Calculations on the silver gallium bismuth telluride AgGa2BiTe2 (space group I-4m2, no. 119) with rMGGAC yield a mean electron effective mass of 0.08 m_e.
Calculations on the molybdenum vanadium nitride MoVN (space group P3m1, no. 156) with HSE06 yield a volume of 11.2 Å³/atom.
Calculations on the calcium tin oxide Ca6SnO8 (space group Fm-3m, no. 225) with LDA+U yield a hole mass (harmonic mean over directions) of 1.040 m_e.
Calculations on LaNiSi2 (space group R-3m) with MS1 yield a volume of 18.1 Å³/atom.
With HISS, we obtain for NaAgHgSiTe4 (space group I-4) a computed band gap of 1.88 eV.
Calculations on intermetallic AuInBi (space group P6_3mc, no. 186) with HSE06 yield a computed band gap of 0.00 eV.
Calculations on ordered Zr1.5Hf0.5Cu (space group P4/mmm, no. 123) with r²SCAN yield a resistivity times mean free path, ρλ (along c) of 22.02 10⁻¹⁶ Ω m².
Calculations on Ga3AlP2As2 (space group P3m1, no. 156) (at 4 GPa) with GGA-PBEsol yield a volume of 20.4 Å³/atom.